Calculated properties

NbB2 (P6/mmm), V migration by the vacancy mechanism, on Nb's site, paired with a vacancy of Nb / RPBE on r²SCAN geometries (remark: not checked against measurements; activation energies built on it missed their lab check) / barrier to migration parallel to the (001) plane: 5.41 eV / upper bound on the barrier to 3D long-range migration, Em: 7.93 eV / highest transition-state energy among the impurity hops, referenced to the ground-state impurity–vacancy complex: 4.06 eV
amorphous phase of Ta3N5, reaction Ta-N + HBr → Ta-Br + H-N of one molecule with one Ta-N bond, saddle point, typical Ta–N bond of 2.12 Å (attacked Ta: 6 N, leaving N: 4 Ta at 88°, 99°, 171° to the bond) / r²SCAN+rVV10 (remark: a learned potential made the glass; other bonds change too; leaves out any barrier to the bond's final parting) / atoms-in-molecules (AIM) charge on the Ta undergoing attack: 2.55 e / Bader charge q(N) of the leaving atom: -1.52 e / Bader charge on the Br atom of the molecule: -0.21 e / atoms-in-molecules (AIM) net charge of the transferred hydrogen: 0.23 e
ruthenium aluminide (Pm-3m), vacancies created by randomly removing Al atoms, 2.8 per 100 lattice sites, i.e. 6% of the Al sublattice, ferromagnetic initialization, static lattice, directionally averaged, two-current model / r²SCAN + Kubo-Greenwood on PBEsol geometries (remark: spin mixing could raise it; this functional tends to overestimate metals' moments; relaxed without spin) / electrical resistivity in the T → 0 limit: 19.5 micro-ohm cm / concentration-normalised residual resistivity of the defects: 6.9 μΩ cm per % of sites
amorphous indium-gallium oxide (1:2 In:Ga), O atom (bonded to 1 In and 2 Ga; 3.83 Å from the defect) at an O vacancy (charge 0; the missing O was bonded to 1 In and 2 Ga; nearest metals Ga at 1.6 Å, In at 1.7 Å, Ga at 1.9 Å, Ga at 3.0 Å and Ga at 3.4 Å) / r²SCAN (remark: not checked against measurements; a learned potential made the glass; with the core hole its sign may differ) / initial-state contribution to the O 1s binding energy shift from the average over O atoms in the defect-free film: -0.69 eV / O 1s binding energy shift in the initial-state approximation, relative to the same atom without the defect: -0.13 eV
monoclinic (P21/c) ZrO2 with Mg on 6.25% of the cation sites and Ta on 12.5% of the cation sites, stress-free, one quasi-random Zr26Ta4Mg2O64 cell / PBEsol (remark: not checked against measurements) / average ion-clamped dielectric constant ε∞: 5.30
the aqueous cleavage of the Si-O bond of Si(OH)F2-OSiH3 (a cluster model of SiO2) by water, 4 further explicit waters, in pure water, associative path / ωB97M-V/C-PCM//B3LYP-D4 (remark: this method missed its lab check) / free energy of activation ΔG_act (25 °C, max. rise from reactants or any prior minimum): 55.0 kJ mol⁻¹ / log10 of the reaction rate per bond in 1/s from the Eyring equation for pure water at 25 °C: 3.2
bare Pt(111), reaction TiCl4 → TiCl3* + Cl* (dissociative adsorption), 1.07 nm² cell / r²SCAN+rVV10 (remark: its electronic state is in doubt) / ΔZPE‡ (transition state minus adsorbed state): -0.01 eV / ZPE contribution to the saddle-point energy relative to the separated reactants: 0.00 eV / zero-point energy correction to the adsorption energy before reaction: 0.01 eV / zero-point energy correction to the reaction energy from the separated reactants to the product: 0.00 eV
Si–Si bond scission in SiH3-SiH3 (Si cluster model) by aqueous NH2O⁻, 3 additional explicit water molecules, 1 M etchant, associative mechanism / LC-ωPBE-D3(BJ)/SMD//B3LYP-D4 (remark: this method missed its lab check; in ωB97M-V/SMD it lies below a neighboring minimum, so is no barrier from that side; the vibrations don't confirm a saddle) / Gibbs energy of the second transition state relative to the separated reactants (Si-O forms and Si-Si breaks, 25 °C): 54.8 kJ/mol